## AgAl2LiSe4 (No. 82), point defect Cd_Ag, 1 in 4
DFT-r2SCAN results
lattice constant a: 6.010 Å
unit cell dimension c: 10.80 Å
mean distance between the dopant and its 4 nearest neighbours: 2.753 Å
volumetric strain based on volume per atom: 1.984 %

## AlMo4TiW2 (No. 166), neutral point defect W_Ti, 32-atom cell
vdW-DF-C09 results
electronic density of states near the Fermi level (within about 0.4 eV): 0.773 states/eV per atom

## MgMn2O6Sn (No. 146), point defect S_O (site 1 of 2), 1 in 24
DFT-HSE06 results
lattice constant a: 5.199 Å
unit cell dimension c: 14.16 Å
mean distance between the dopant and its 4 nearest neighbours: 2.316 Å
volumetric strain based on volume per atom: 2.904 %

## Cd3Se4TeZn2 (No. 8), neutral point defect V_Cd (site 3 of 3), 30-atom cell
DFT-r2SCAN results
avg. 1NN radial relaxation around the defect (+ outward, − inward): -0.348 Å
maximum host-atom displacement: 0.394 Å

## Pt2SSe5Sn (No. 156), point defect P_S, 1 in 4
r²SCAN+D3(BJ) results
lattice constant a: 3.739 Å
unit cell dimension c: 16.31 Å
mean distance between the dopant and its 3 nearest neighbours: 2.418 Å
volumetric strain based on volume per atom: -1.798 %

## O3TiZn (No. 2), (110) surface, 11.7 Å film
r²SCAN+D3(BJ) results
electron affinity χ: 2.87 eV

## TlO4Br (Pnma), (001) surface, 7.6 Å film
DFT-PBEsol results
ionisation energy: 7.63 eV

## Ag2GaTi (No. 123)
DFT-HSE06 results
electronic density of states near the Fermi level (within about 0.4 eV): 0.408 states/eV per atom
spin polarization around the Fermi energy: 2.95 %
maximum spin magnetic moment on a single atom: 1.089 μ_B